Ga4AlP2As3 (Imm2)
functional: GW (G₀W₀@HSE06)
calculated minimum direct band gap: 2.212 eV

C4H4O2 (P2_1, monoclinic)
functional: r2SCAN+D3(BJ)-ATM
electron band mass: 1.85 m_0

Li2SiSO6 (R3, rhombohedral)
functional: PBE0+SOC
atomic volume: 8.3 Å^3/atom

RbPH (P1)
functional: DFT (PBEsol)
B_0: 11 GPa

Fe7Co2Al3 (C2/m, monoclinic)
functional: EAM (force field)
elastic-constant Debye temperature T_D: 473.7 K

Pd2CuSn (P4/mmm, tetragonal)
functional: DFT (PBEsol)
B_0: 166 GPa

Rh2CuAl (P2/m, monoclinic), constrained to the Ni2CuAl lattice
functional: OFR2
N(E) within ~0.2 eV of E_F: 0.484 states/eV per atom

MgVF6 (C2/m, monoclinic), (100) biaxial strain, ε = -2%
functional: DFT (r2SCAN)
first-shell F bond distance (max.): 1.962 Å
(100) out-of-plane strain: 0.678 %